Computed values

Within RPBE, diffusion of the pair of substitutional P and a vacancy on Al sites along the (211) twin boundary in θ-CuAl2 (remark: not checked against measurements) is found to have a point-defect segregation energy from bulk CuAl2 (negative if exothermic) of -0.60 eV.